Calculated properties

Crystal & Space group & Case & Method & Remark & Result & expt. \\
\hline
ordered In$_{0.4}$Sc$_{0.2}$Al$_{0.4}$N & I$\bar{4}$m2 & - & DFT-PBEsol & - & hole effective mass (harmonic mean over directions) 0.860 m₀ & - \\
strontium pyrovanadate & Cmcm & constrained to the Sr$_{2}$Ta$_{2}$O$_{7}$ lattice & DFT-r2SCAN & doubtful & hole effective mass (harmonic mean over directions) 2.695 m₀ & - \\
NiPbCl6 & R-3 & - & EV93 & - & hole effective mass (harmonic mean over directions) 1.591 m₀ & - \\
sulphur dioxide & Aea2 & - & rev-vdW-DF2 & - & hole effective mass (harmonic mean over directions) 1.960 m₀ & - \\
ordered Cs$_{2}$AuP$_{0.5}$Sb$_{0.5}$ & Amm2 & - & DFT-r2SCAN & - & hole effective mass (harmonic mean over directions) 1.021 m₀; G$_{VRH}$ 5.06 GPa; E$_{VRH}$ 13.78 GPa; Poisson's ratio (Voigt–Reuss–Hill average) 0.363; longitudinal sound velocity v$_{l}$ (polycrystalline) 2.023 km s⁻¹ & - \\
rock salt zinc oxide & - & - & DFT-PBEsol & doubtful & hole effective mass (harmonic mean over directions) 0.789 m₀ & ZnO (wurtzite, P63mc): hole mass = 0.59 m_e (single value) \\
Rb2CaMn2Te4 & C2/m & - & DFT-r2SCAN & doubtful & hole effective mass (harmonic mean over directions) 0.761 m₀ & - \\
C$_{8}$H$_{2}$Cl$_{4}$O$_{4}$ & C2/m & - & rVV10 & doubtful & hole effective mass (harmonic mean over directions) 4.471 m₀ & - \\
NiCo$_{2}$HfO$_{6}$ & R3 & (0001) in-plane biaxial strain of +2.4% & DFT-HSE06 & - & hole effective mass (harmonic mean over directions) 6.740 m₀; largest single-site spin moment (m$_{max}$) 1.726 μ_B & - \\
C4H9N5 & C2/c & -1.5% biaxial strain in the (001) plane, other dimensions held & rVV10 & doubtful & hole effective mass (harmonic mean over directions) 3.632 m₀ & - \\
KMn$_{2}$Cl$_{7}$ & Cmmm & - & DFT-HSE06 & not the ground state; doubtful & hole effective mass (harmonic mean over directions) 1.781 m₀ & - \\
C$_{10}$H$_{8}$Br$_{2}$I$_{2}$N$_{2}$Pd & P$\bar{1}$ & - & rVV10 & doubtful & hole effective mass (harmonic mean over directions) 4.949 m₀ & - \\
Cs$_{2}$MoOCl$_{5}$ & I4mm & - & DFT-r2SCAN & - & hole effective mass (harmonic mean over directions) 2.869 m₀; largest single-site spin moment (m$_{max}$) 0.874 μ_B & - \\
body-centered cubic argon & - & - & r²SCAN+D3(BJ) & doubtful & hole effective mass (harmonic mean over directions) 2.879 m₀ & - \\
ZrSn$_{2}$Se$_{3}$S$_{3}$ & R3 & - & r²SCAN+D3(BJ) & - & hole effective mass (harmonic mean over directions) 0.454 m₀ & - \\
cubic Ba$_{2}$BiTaO$_{6}$ & Fm$\bar{3}$m & - & revTPSS & - & hole effective mass (harmonic mean over directions) 0.358 m₀ & - \\
La5V2O12 & C2/m & spins ferromagnetic & DFT-PBEsol & - & hole effective mass (harmonic mean over directions) 2.653 m₀; largest single-site spin moment (m$_{max}$) 0.376 μ_B & - \\
RbK5P2 & P3m1 & - & DFT-r2SCAN & doubtful & hole effective mass (harmonic mean over directions) 1.792 m₀ & - \\
ordered Mg$_{0.5}$Cd$_{0.5}$GeAs$_{2}$ & C2 & ordered variant in C2 & DFT-r2SCAN & - & hole effective mass (harmonic mean over directions) 0.126 m₀; relative energy E$_{rel}$ (reference: I$\bar{4}$ ordering) 0.940 meV/atom & - \\
C$_{22}$H$_{12}$S$_{2}$ & P2$_{1}$ & under 6 GPa & r²SCAN+D4 & - & hole effective mass (harmonic mean over directions) 1.660 m₀ & - \\
BTe & Fmm2 & +2.25% shear strain between [010] and [100] & TASK & doubtful & hole effective mass (harmonic mean over directions) 0.261 m₀ & - \\
BeCdGeO$_{4}$ & I$\bar{4}$ & - & DFT-r2SCAN & - & hole effective mass (harmonic mean over directions) 1.886 m₀; G$_{VRH}$ 47.92 GPa; E$_{VRH}$ 125.2 GPa; elastic constant C$_{11}$ 197.8 GPa; elastic constant C$_{12}$ 98.80 GPa & - \\
potassium hexafluoroaluminate & I4/mmm & - & DFT-HSE06 & doubtful & hole effective mass (harmonic mean over directions) 6.522 m₀ & - \\
ordered CuAl$_{0.5}$Ga$_{0.5}$O$_{2}$ & R$\bar{3}$m & - & r²SCAN+D3(BJ)-ATM & doubtful & hole effective mass (harmonic mean over directions) 1.981 m₀ & - \\
monoclinic InGaAl₄Sb₄P₂ & Cm, No. 8 & - & EV93 & - & hole effective mass (harmonic mean over directions) 0.192 m₀ & - \\
LaHfPO$_{6}$ & P312 & constrained to the LaHfSbO$_{6}$ lattice & mTASK & doubtful: the run may have ended in a false, metastable or unconverged electronic or spin state & hole effective mass (harmonic mean over directions) 3.459 m₀ & - \\
carbon dioxide & R$\bar{3}$c & under 2 GPa & r²SCAN+rVV10 & - & hole effective mass (harmonic mean over directions) 3.760 m₀ & - \\
SnPbCd$_{2}$Br$_{4}$I$_{4}$ & P$\bar{1}$ & (100) in-plane biaxial strain of +1.5% & rVV10 & - & hole effective mass (harmonic mean over directions) 1.344 m₀; strain-induced change in total energy 1.699 meV/atom; mean in-plane normal stress in the tension-positive convention 0.489 GPa & - \\
ScPb$_{2}$TaO$_{6}$ & P4/mmm & under 16 GPa & DFT-PBEsol & doubtful & hole effective mass (harmonic mean over directions) 0.427 m₀ & - \\
SbNO & I2$_{1}$2$_{1}$2$_{1}$ & uniaxially strained by -1.5% along [001] & DFT-PBEsol & - & hole effective mass (harmonic mean over directions) 2.700 m₀; strain-induced change in total energy 0.180 meV/atom; uniaxial stress (tension positive) -0.191 GPa & - \\
aluminum monosulfide & P6$_{3}$/mmc & - & DFT (LDA) & - & hole effective mass (harmonic mean over directions) 0.577 m₀ & - \\
ordered Mg$_{0.5}$Cd$_{0.25}$Zn$_{0.25}$O & P3m1 & +2.4% biaxial strain in (0001), no Poisson relaxation & DFT-PBEsol & - & hole effective mass (harmonic mean over directions) 0.883 m₀; strain-induced change in total energy 10.86 meV/atom; mean in-plane normal stress in the tension-positive convention 5.626 GPa & - \\